First-principles data

Formula & Symmetry & Method & net magnetic moment μ [Bohr magnetons per atom] & expt. \\
\hline
hcp Ni & P63/mmc & r2SCAN+rVV10 & 0.70 & Ni (fcc, Fm-3m): saturation moment per atom 0.6 μB \\